First-principles data

DFT (r2SCAN) gives Zr2AuZn (P4/mmm) a density of states within about 0.2 eV of the Fermi level of 0.937 states/eV per atom and a mean Fermi velocity of 3.667 10⁵ m/s.
DFT (LDA) predicts that CaCu3B2 (P6/mmm) has a density of states within about 0.2 eV of the Fermi level of 0.508 states/eV per atom.
HSE12 gives the calcium iridium platinum silicide CaIrPtSi2 (I-4m2) a density of states within about 0.2 eV of the Fermi level of 0.196 states/eV per atom.
r2SCAN+D3(BJ)-ATM predicts that the vanadium indium zinc carbide V4InZnC2 (P-6m2) has a density of states within about 0.2 eV of the Fermi level of 0.491 states/eV per atom.
DFT (r2SCAN) gives Au2In intermetallic (Cmcm) (remark: doubtful: it relaxed to a cell whose proportions differ from the given one's by over 8%) a density of states within about 0.2 eV of the Fermi level of 0.309 states/eV per atom, a Drude plasma energy (mean over directions) of 7.907 eV and a resistivity times mean free path, ρλ (mean over directions) of 10.40 10⁻¹⁶ Ω m².
OFR2 gives the calcium zinc oxide CaZnO2 (P4/mmm) a density of states within about 0.2 eV of the Fermi level of 0.074 states/eV per atom.
hybrid DFT (HSE06) gives W3V2C2N3 (P-6m2) a density of states within about 0.2 eV of the Fermi level of 0.163 states/eV per atom.
DFT-PBEsol gives ZrCu2 intermetallic (Cmcm) a density of states within about 0.2 eV of the Fermi level of 0.981 states/eV per atom.
optB88-vdW predicts that B11 AgTi (+1.2% shear strain between [100] and [001]) has a density of states within about 0.2 eV of the Fermi level of 0.520 states/eV per atom, a mean Fermi velocity of 3.673 10⁵ m/s, an energy relative to the unstrained cell of 0.404 meV/atom and a shear stress of 0.639 GPa.
vdW-DF-cx gives Hf2Mo (I4/mmm) (on the lattice of Nb2Mo) a density of states within about 0.2 eV of the Fermi level of 1.335 states/eV per atom and a mean Fermi velocity of 3.683 10⁵ m/s.
hybrid DFT (HSE06) gives the osmium palladium antimonide OsPdSb (F-43m) a density of states within about 0.2 eV of the Fermi level of 0.393 states/eV per atom, a mean Fermi velocity of 8.262 10⁵ m/s, a shear modulus (Hill average) of 61.05 GPa, a Young's modulus (Hill average) of 165.0 GPa, an elastic constant C11 of 260.5 GPa and an elastic constant C12 of 147.4 GPa.
vdW-DF2 predicts that MgLaScCd intermetallic (F-43m) has a density of states within about 0.2 eV of the Fermi level of 1.308 states/eV per atom and a mean Fermi velocity of 2.396 10⁵ m/s.
v2-sregTM predicts that α-SnO (-3% uniaxial strain along [110], other dimensions held) has a density of states within about 0.2 eV of the Fermi level of 0.062 states/eV per atom.
rMS-RPBEl gives Ag3ZnIn2 intermetallic (P4/mmm) (on the lattice of Mg3ZnIn2) a density of states within about 0.2 eV of the Fermi level of 0.326 states/eV per atom.
HSE12 predicts that the manganese platinum germanide Mn2PtGe (P4/mmm) (-1.2% uniaxial strain along [100]) has a density of states within about 0.2 eV of the Fermi level of 0.281 states/eV per atom, a spin polarisation near the Fermi level of -2.89 %, a largest spin moment on one atom of 4.395 μB, an energy relative to the unstrained cell of 0.884 meV/atom and a uniaxial stress, positive in tension of -1.276 GPa.
DFT (r2SCAN) gives PtZn2Al (Pmmn) a density of states within about 0.2 eV of the Fermi level of 0.256 states/eV per atom.
hybrid DFT (HSE06) predicts that Hf4GeC2P (P-6m2) has a density of states within about 0.2 eV of the Fermi level of 0.249 states/eV per atom.
DFT (r2SCAN) predicts that the copper molybdenum bromide Cu2MoBr6 (R-3) (-1.2% biaxial strain in the (0001) plane) has a density of states within about 0.2 eV of the Fermi level of 0.544 states/eV per atom, a spin polarisation near the Fermi level of 98.46 % and a largest spin moment on one atom of 1.984 μB.
DFT-PBEsol predicts that MgZn4Te5 (R-3m) has a density of states within about 0.2 eV of the Fermi level of 0.375 states/eV per atom.
r2SCAN+SOC predicts that SrPtCuZn intermetallic (R3m) (+2.4% uniaxial strain along [1-100]) has a density of states within about 0.2 eV of the Fermi level of 0.375 states/eV per atom and a mean Fermi velocity of 6.255 10⁵ m/s.
hybrid DFT (HSE06) predicts that ordered SrMg0.5Zn0.5 (P4/mmm) (+2.25% shear strain between [100] and [001]) has a density of states within about 0.2 eV of the Fermi level of 0.683 states/eV per atom, a mean Fermi velocity of 4.284 10⁵ m/s, an energy relative to the unstrained cell of 1.160 meV/atom and a shear stress of 0.490 GPa.
r2SCAN+rVV10 gives MgLuPt2Al2 intermetallic (P-3m1) (on the lattice of MgLaPt2Al2) a density of states within about 0.2 eV of the Fermi level of 0.474 states/eV per atom.
hybrid DFT (HSE06) predicts that Nb3AsN (Pm-3m) has a density of states within about 0.2 eV of the Fermi level of 0.304 states/eV per atom.
LAK gives Si5C (P3m1) a density of states within about 0.2 eV of the Fermi level of 0.016 states/eV per atom.
r2SCAN-L predicts that Hf3VC4 (Pmmm) (on the lattice of Hf3TaC4) has a density of states within about 0.2 eV of the Fermi level of 0.330 states/eV per atom.
r2SCAN-L predicts that YCuSn (P63mc) (on the lattice of ZrCuSn) has a density of states within about 0.2 eV of the Fermi level of 0.187 states/eV per atom.
hybrid DFT (HSE06) predicts that BaPd2Ag4 intermetallic (I4/mmm) has a density of states within about 0.2 eV of the Fermi level of 0.228 states/eV per atom, a shear modulus (Hill average) of 24.44 GPa, a Young's modulus (Hill average) of 66.00 GPa, an elastic constant C11 of 98.51 GPa, an elastic constant C12 of 80.66 GPa and an elastic constant C13 of 42.25 GPa.
BEEF-vdW gives the barium cadmium silver germanide BaCd2AgGe (I4mm) a density of states within about 0.2 eV of the Fermi level of 0.376 states/eV per atom.
r2SCAN+SOC gives the zirconium niobium carbide Zr2NbC (P-6m2) a density of states within about 0.2 eV of the Fermi level of 0.946 states/eV per atom.
LDA (VWN) predicts that Co2PtNi (I4/mmm) (-3% biaxial strain in the (100) plane, other dimensions held) has a density of states within about 0.2 eV of the Fermi level of 1.128 states/eV per atom, a mean Fermi velocity of 2.995 10⁵ m/s, a spin polarisation near the Fermi level of -62.50 % and a largest spin moment on one atom of 1.675 μB.
r2SCAN+rVV10 gives Ru4GeSi (P4/mmm) a density of states within about 0.2 eV of the Fermi level of 1.193 states/eV per atom.
DFT-PBEsol gives ordered W0.375Mo0.625 (P4/mmm) (remark: doubtful) a density of states within about 0.2 eV of the Fermi level of 0.498 states/eV per atom.